DFT results

| Compound | Symmetry | Case | Functional | Theoretical VBM–CBM gap [eV] |
|---|---|---|---|---|
| scandium lutetium oxide (ScLuO3) | P3m1 | +0.8% biaxial strain in the (0001) plane | DFT-HSE06 | 5.4 |
| gallium aluminum nitride (GaAlN2) | Pmn21 | -2.4% uniaxial strain along [100] | HSE06@PBE | 4.0 |
| gallium scandium nitride (GaScN2) | P3m1 | - | SCAN | 2.5 |
| SnSe2 | - | sheet | DFT-r2SCAN | 1.1 |
| lanthanum manganese titanium oxide (La2MnTiO6) | Fm-3m | - | DFT-PBE | 0.0 |
| alpha-Ga4GeO8 | C2/m | -2% biaxial strain in the (010) plane | DFT-PBEsol | 2.5 |
| HfWTi2O8 | Pmm2 | - | LDA+U | 0.0 |
| lithium iron oxide (Li2FeO3) | Cmc21 | +2% biaxial strain in the (100) plane | PBEsol0 | 3.0 |